DFT results

r²SCAN+rVV10 gives one He atom in non-crystalline ZrSiO4 (single-cell bottleneck in a ring containing 2 zirconium, 3 silicon and 5 oxygen atoms, center-to-nearest-atom distance 1.96 Å in the pristine glass, closest approach 2.18 Å between He and O) (remark: a learned potential made the glass) a length of the hop over the barrier of 4.5 Å, a largest net move of an atom of the glass in the hop over the barrier of 0.1 Å, a barrier of that single hop from its shallower side (at coarser settings) of 0.68 eV and a barrier of that single hop from its deeper side (at coarser settings) of 0.70 eV.
r²SCAN+rVV10 predicts that one HCl molecule in borophosphosilicate glass with a 3:2:14 molar ratio of boron to phosphorus to silicon (model composition Si28B6P4O75) (one cell's bottleneck, 5 Si/1 B/1 P/7 O ring, center 2.22 Å from nearest pristine-glass atom, min. contact 2.19 Å (H–O)) (remark: the glass is a bond-switching model; for the intact gas, which may also react with the glass) has a length of the hop over the barrier of 6.7 Å, a largest net move of an atom of the glass in the hop over the barrier of 0.3 Å, a barrier of that single hop from its shallower side (at coarser settings) of 1.20 eV and a barrier of that single hop from its deeper side (at coarser settings) of 1.46 eV.
r²SCAN+rVV10 predicts that one HF molecule in amorphous SiCN:H dielectric whose H atomic fraction is 39% (represented by Si36N22C28H54) (at the bottleneck in one periodic cell, closest contact 1.96 Å between H of the gas and H of the glass, opening centred 2.38 Å from the nearest atom of the undisturbed structure) (remark: the glass is a bond-switching model; for the intact gas, which may also react with the glass; the barrier is only a lower bound for its path; the top is approximate, as no saddle converged) has a length of the hop over the barrier of 0.8 Å, a largest net move of an atom of the glass in the hop over the barrier of 0.3 Å, a barrier of that single hop from its shallower side (at coarser settings) of 0.00 eV and a barrier of that single hop from its deeper side (at coarser settings) of 0.08 eV.
r²SCAN+rVV10 predicts that one He atom in non-crystalline Ta2O5 (passing through a ring of 7 Ta and 7 O at one periodic cell's bottleneck, centred 1.73 Å from the nearest atom of the undisturbed structure, closest contact 2.09 Å between He of the gas and O of the glass) (remark: a learned potential made the glass) has a length of the hop over the barrier of 3.8 Å, a largest net move of an atom of the glass in the hop over the barrier of 0.2 Å, a barrier of that single hop from its shallower side (at coarser settings) of 0.14 eV and a barrier of that single hop from its deeper side (at coarser settings) of 0.73 eV.
r²SCAN+rVV10 gives one CO2 molecule in Si32C16O48H32 model of organosilicate glass (SiCOH) in which one bridge in four is CH2 (passing through one cell's bottleneck ring (8 Si, 8 O), centered 2.13 Å from the nearest glass atom before insertion, nearest contact O···H = 2.10 Å) (remark: the glass is a bond-switching model) a length of the hop over the barrier of 3.5 Å, a largest net move of an atom of the glass in the hop over the barrier of 0.6 Å, a barrier of that single hop from its shallower side (at coarser settings) of 0.20 eV and a barrier of that single hop from its deeper side (at coarser settings) of 0.48 eV.
r²SCAN+rVV10 gives one Ne atom in amorphous SiOCN with 11% H (modelled as Si40O40N18C10H14) (at one cell's bottleneck, in a ring of 8 Si, 1 C, 2 N and 5 O atoms, centred 2.13 Å from the nearest atom of the undisturbed glass, closest contact Ne to H 2.23 Å) (remark: the glass is a bond-switching model) a length of the hop over the barrier of 4.9 Å, a largest net move of an atom of the glass in the hop over the barrier of 0.0 Å, a barrier of that single hop from its shallower side (at coarser settings) of 0.15 eV and a barrier of that single hop from its deeper side (at coarser settings) of 0.15 eV.
r²SCAN+rVV10 predicts that one N2 molecule in non-crystalline Al2O3 (passing through the bottleneck of one cell (ring of 5 Al and 5 O), centred 0.79 Å from the nearest atom of the undeformed glass, tightest contact N to Al at 2.18 Å) (remark: a learned potential made the glass; bonds of the glass change; for the intact gas, which may also react with the glass; a lower path may be missing) has a length of the hop over the barrier of 4.6 Å, a largest net move of an atom of the glass in the hop over the barrier of 0.5 Å, a barrier of that single hop from its shallower side (at coarser settings) of 3.24 eV and a barrier of that single hop from its deeper side (at coarser settings) of 3.26 eV.
r²SCAN+rVV10 gives one HCl molecule in porous organosilicate glass (SiCOH) with two methyl groups to three Si (modelled as Si27C18O45H54) (at one cell's bottleneck, centred 3.18 Å from the nearest atom of the undisturbed glass, closest contact H to H 2.12 Å) (remark: the glass is a bond-switching model; the top is approximate, as no saddle converged) a length of the hop over the barrier of 3.2 Å, a largest net move of an atom of the glass in the hop over the barrier of 0.4 Å, a barrier of that single hop from its shallower side (at coarser settings) of 0.01 eV and a barrier of that single hop from its deeper side (at coarser settings) of 0.02 eV.
r²SCAN+rVV10 gives one He atom in non-crystalline HfO2 (passing through the bottleneck of one cell (ring of 4 Hf and 4 O), centred 1.2 Å from the nearest atom of the undeformed glass, tightest contact He to Hf at 2.06 Å) (remark: a learned potential made the glass; bonds of the glass change) a length of the hop over the barrier of 4.1 Å, a largest net move of an atom of the glass in the hop over the barrier of 0.2 Å, a barrier of that single hop from its shallower side (at coarser settings) of 0.74 eV and a barrier of that single hop from its deeper side (at coarser settings) of 1.05 eV.
r²SCAN+rVV10 predicts that one HF molecule in low-density amorphous SiO2 network (passing through a ring of 11 Si and 11 O at one periodic cell's bottleneck, centred 2.77 Å from the nearest atom of the undisturbed structure, closest contact 1.93 Å between H of the gas and O of the glass) (remark: the glass is a bond-switching model; one of the path's saddles is unconfirmed, so the barrier may be too low; a lower path may be missing) has a length of the hop over the barrier of 2.5 Å, a largest net move of an atom of the glass in the hop over the barrier of 0.3 Å, a barrier of that single hop from its shallower side (at coarser settings) of 0.09 eV and a barrier of that single hop from its deeper side (at coarser settings) of 0.11 eV.
r²SCAN+rVV10 gives one H2O molecule in non-crystalline Si2N2O (single-cell bottleneck in a ring containing 7 silicon, 5 nitrogen and 2 oxygen atoms, center-to-nearest-atom distance 1.89 Å in the pristine glass, closest approach 1.29 Å between H and O) (remark: a learned potential made the glass; for the intact gas, which may also react with the glass) a length of the hop over the barrier of 3.7 Å, a largest net move of an atom of the glass in the hop over the barrier of 0.2 Å, a barrier of that single hop from its shallower side (at coarser settings) of 2.85 eV and a barrier of that single hop from its deeper side (at coarser settings) of 3.53 eV.
r²SCAN+rVV10 gives one HF molecule in amorphous Si4O5N2 (at one cell's bottleneck, in a ring of 8 Si, 1 N and 7 O atoms, centred 2.34 Å from the nearest atom of the undisturbed glass, closest contact H to O 1.80 Å) (remark: a learned potential made the glass; for the intact gas, which may also react with the glass; one of the path's saddles is unconfirmed, so the barrier may be too low; the top is approximate, as no saddle converged) a length of the hop over the barrier of 3.4 Å, a largest net move of an atom of the glass in the hop over the barrier of 0.1 Å, a barrier of that single hop from its shallower side (at coarser settings) of 0.34 eV and a barrier of that single hop from its deeper side (at coarser settings) of 0.35 eV.
r²SCAN+rVV10 predicts that one NH3 molecule in hydrogenated amorphous silicon, with 10% H (modelled as H12Si108) (at one cell's bottleneck, in a ring of 12 Si atoms, centred 2.25 Å from the nearest atom of the undisturbed glass, closest contact H to H 1.79 Å) (remark: a learned potential made the glass; bonds of the glass change; for the intact gas, which may also react with the glass; another electronic state may be lower; a lower path may be missing) has a length of the hop over the barrier of 4.4 Å, a largest net move of an atom of the glass in the hop over the barrier of 2.3 Å, a barrier of that single hop from its shallower side (at coarser settings) of 2.32 eV and a barrier of that single hop from its deeper side (at coarser settings) of 2.83 eV.
r²SCAN+rVV10 predicts that one NO molecule in hydrogenated amorphous silicon carbide (a-SiC:H, 42 at.% H, Si40C44H60 cell) (bottleneck of one cell, d(center–nearest atom) = 1.61 Å in the unperturbed host, guest–host d_min = 1.92 Å for N···H) (remark: the glass is a bond-switching model; the search can miss sites where the gas takes an electron or reacts; for the intact gas, which may also react with the glass) has a length of the hop over the barrier of 4.1 Å, a largest net move of an atom of the glass in the hop over the barrier of 0.2 Å, a barrier of that single hop from its shallower side (at coarser settings) of 0.38 eV and a barrier of that single hop from its deeper side (at coarser settings) of 0.61 eV.
r²SCAN+rVV10 predicts that one He atom in non-crystalline Si3N4 (passing through the bottleneck of one cell (ring of 4 Si and 4 N), centred 1.62 Å from the nearest atom of the undeformed glass, tightest contact He to Si at 1.78 Å) (remark: a learned potential made the glass) has a length of the hop over the barrier of 3.3 Å, a largest net move of an atom of the glass in the hop over the barrier of 0.1 Å, a barrier of that single hop from its shallower side (at coarser settings) of 0.96 eV and a barrier of that single hop from its deeper side (at coarser settings) of 1.54 eV.
r²SCAN+rVV10 predicts that one Ar atom in non-crystalline Al2SiO5 (single-cell bottleneck in a ring containing 3 aluminum, 3 silicon and 6 oxygen atoms, center-to-nearest-atom distance 1.62 Å in the pristine glass, closest approach 2.43 Å between Ar and O) (remark: a learned potential made the glass; bonds of the glass change) has a length of the hop over the barrier of 5.9 Å, a largest net move of an atom of the glass in the hop over the barrier of 0.5 Å, a barrier of that single hop from its shallower side (at coarser settings) of 1.78 eV and a barrier of that single hop from its deeper side (at coarser settings) of 2.99 eV.
r²SCAN+rVV10 gives one NO molecule in PSG with a cation fraction P/(P + Si) of 1/9 (model Si32P4O74) (single-cell bottleneck in a ring containing 7 silicon, 2 phosphorus and 9 oxygen atoms, center-to-nearest-atom distance 1.5 Å in the pristine glass, closest approach 2.16 Å between N and O) (remark: the glass is a bond-switching model; the search can miss sites where the gas takes an electron or reacts) a length of the hop over the barrier of 1.6 Å, a largest net move of an atom of the glass in the hop over the barrier of 1.1 Å, a barrier of that single hop from its shallower side (at coarser settings) of 0.08 eV and a barrier of that single hop from its deeper side (at coarser settings) of 0.16 eV.
r²SCAN+rVV10 gives one CO2 molecule in a-C:H network whose H atomic fraction is 36% (represented by C96H54) (bottleneck in one amorphous cell, ringed by 24 C atoms, centred 2.03 Å from the closest atom of the unperturbed matrix, shortest contact d(O–H) = 1.91 Å) (remark: the glass is a bond-switching model; for the intact gas, which may also react with the glass) a length of the hop over the barrier of 2.1 Å, a largest net move of an atom of the glass in the hop over the barrier of 0.8 Å, a barrier of that single hop from its shallower side (at coarser settings) of 0.11 eV and a barrier of that single hop from its deeper side (at coarser settings) of 0.21 eV.
r²SCAN+rVV10 predicts that one Ar atom in threefold-coordinated (sp²) amorphous BN (passing through the bottleneck of one cell (ring of 8 B and 8 N), centred 2.03 Å from the nearest atom of the undeformed glass, tightest contact Ar to B at 2.45 Å) (remark: the glass is a bond-switching model) has a length of the hop over the barrier of 5.5 Å, a largest net move of an atom of the glass in the hop over the barrier of 0.2 Å, a barrier of that single hop from its shallower side (at coarser settings) of 1.19 eV and a barrier of that single hop from its deeper side (at coarser settings) of 1.98 eV.
r²SCAN+rVV10 predicts that one CO2 molecule in methyl-terminated OSG (SiCOH) with Me/Si ≈ 0.33 (Si30C10O55H30 cell) (bottleneck of one cell, d(center–nearest atom) = 2.33 Å in the unperturbed host, guest–host d_min = 2.23 Å for O···H) (remark: the glass is a bond-switching model) has a length of the hop over the barrier of 3.5 Å, a largest net move of an atom of the glass in the hop over the barrier of 1.1 Å, a barrier of that single hop from its shallower side (at coarser settings) of 0.04 eV and a barrier of that single hop from its deeper side (at coarser settings) of 0.30 eV.
r²SCAN+rVV10 gives one Ar atom in non-crystalline Al3O3N (passing through one cell's bottleneck, a ring of 5 Al, 1 N and 4 O, centre 0.71 Å from the closest atom of the undisturbed matrix, closest approach of Ar to Al 2.36 Å) (remark: a learned potential made the glass; bonds of the glass change; one of the path's saddles is unconfirmed, so the barrier may be too low) a length of the hop over the barrier of 4.3 Å, a largest net move of an atom of the glass in the hop over the barrier of 0.7 Å, a barrier of that single hop from its shallower side (at coarser settings) of 2.30 eV and a barrier of that single hop from its deeper side (at coarser settings) of 3.43 eV.
r²SCAN+rVV10 predicts that one He atom in amorphous Ga2O3 (at one cell's bottleneck, in a ring of 5 Ga and 5 O atoms, centred 1.7 Å from the nearest atom of the undisturbed glass, closest contact He to O 1.98 Å) (remark: a learned potential made the glass) has a length of the hop over the barrier of 3.0 Å, a largest net move of an atom of the glass in the hop over the barrier of 0.1 Å, a barrier of that single hop from its shallower side (at coarser settings) of 0.46 eV and a barrier of that single hop from its deeper side (at coarser settings) of 0.65 eV.